DFT results

Q: What does r²SCAN give for fluorine impurity at the CSL Σ9 (114)[1-10] symmetric tilt boundary in fcc iridium (replacing the least crowded iridium atom, one solute atom for every 1.25 nm²) (remark: this method missed its lab check)?
A: The segregation energy from a substitutional site in bulk Ir (negative if bound) is -1.67 eV.

Task: estimate the optB88-vdW//rev-vdW-DF2 result for the reaction CH3Cl* → CH3* + Cl* on Co/Si-terminated CoSi2(110) (remark: the same calculation in rev-vdW-DF2 missed its lab check).
Answer: activation barrier from the adsorbed reactant 1.09 eV and energy of the transition state relative to the gas-phase reactant 0.50 eV

Q: What does r²SCAN give for a Se-on-O substitution in monoclinic HfO<sub>2</sub> (O site (3 × Hf, 2.04–2.14 Å), q = +2) (remark: such values missed their lab check)?
A: The initial-state O 1s binding-energy shift from the perfect crystal (one atom 3.0 Å from the defect's centre) is 0.34 eV, the initial-state O 1s binding-energy shift from the perfect crystal (one atom 3.3 Å from the defect's centre) is 0.23 eV, the initial-state O 1s binding-energy shift from the perfect crystal (one atom 3.4 Å from the defect's centre, the lower in value of 2 sorts there) is 0.35 eV, the initial-state O 1s binding-energy shift from the perfect crystal (one atom 3.4 Å from the defect's centre, the higher in value of 2 sorts there) is 0.43 eV, the initial-state O 1s binding-energy shift from the perfect crystal (one atom 3.8 Å from the defect's centre) is 0.61 eV and the initial-state O 1s binding-energy shift from the perfect crystal (one atom 4.2 Å from the defect's centre) is 0.73 eV.

Task: estimate the ωB97M-V//ωB97X-D3(BJ) result for the gas-phase ion-pair formation e⁻ + MoCl3(OEt) → MoCl2(OEt)⁺ + Cl⁻ + e⁻ (remark: not checked against measurements).
Answer: thermochemical threshold energy at 0 K 7.69 eV

Task: estimate the RPBE + dilute-defect thermodynamics result for an Al-on-Hf antisite in AlHf (Cmcm) (remark: not checked against measurements).
Answer: effective formation energy at low temperature (stoichiometric crystal) 1.18 eV

Q: What does scalar-relativistic r2SCAN give for a single gas-phase pair of neutral Sr and Ir atoms (pair energy minus the sum of the isolated-atom energies, lowest state found) (remark: not checked against measurements)?
A: The interaction energy (0.35 Å apart) is 9906.5 eV, the interaction energy (0.4 Å apart) is 6818.1 eV, the interaction energy (0.45 Å apart) is 4795.3 eV, the interaction energy (0.5 Å apart) is 3396.9 eV, the interaction energy (0.6 Å apart) is 1803.7 eV and the interaction energy (0.7 Å apart) is 1037.8 eV.

Q: What does r2SCAN+rVV10 give for polar o-Hf<sub>0.5</sub>Zr<sub>0.5</sub>O<sub>2</sub> with 3.12% of the cations replaced by Cd and 1.56% of the O sites left vacant as compensation (0 GPa, one Zr<sub>16</sub>Hf<sub>15</sub>CdO<sub>63</sub> quasirandom supercell, lowest of the unconstrained ferroelectric switching paths found, 32 formula units) (remark: not checked against measurements)?
A: The switching barrier is 45.8 meV per formula unit.

Task: estimate the LC-ωPBE-D3(BJ)/SMD//B3LYP-D4 result for the wet-etch step in which aqueous HF<sub>2</sub>⁻ breaks the Si-O bond of the SiGe oxide model SiF<sub>3</sub>-OGe(OH)<sub>3</sub> (3 additional explicit water molecules, 1 M etchant, associative mechanism) (remark: this method missed its lab check).
Answer: Gibbs energy barrier at 25 °C (largest rise from the reactants or any minimum reached first) 28.3 kJ/mol and log10 of the Eyring rate per bond in s⁻¹ (25 °C, 1 mol/L of etchant) 7.8